Calculated properties

tetragonal Ba$_2$Br$_2$FH (space group No. 115), T/K = 600 by r²SCAN+rVV10 -> lattice thermal conductivity κ$_L$ 1.5 W m⁻¹ K⁻¹, isotopically pure κ$_{ph}$ 1.5 W m⁻¹ K⁻¹, lattice thermal conductivity of a polycrystal with 100 nm grains 1.3 W m⁻¹ K⁻¹, thermal diffusivity due to phonons 0.93 mm²/s, volumetric heat capacity at constant volume 1.58 MJ/(m³ K), heat-capacity-weighted anharmonic phonon linewidth as a percentage of frequency 5.5